Simulation summary

Compound  Case  Method  Remark  Tilt of the tails from the surface normal [degrees]
unmodified nickel (111)  ordered monolayer of the carboxylic acid C13H10O2 (R-COOH → RCOO* + ½ H2, R = biphenyl-4-yl), areal density 3.21 nm⁻², 1-molecule supercell  rev-vdW-DF2  this kind of calculation missed its lab check; such tilts were far too large  43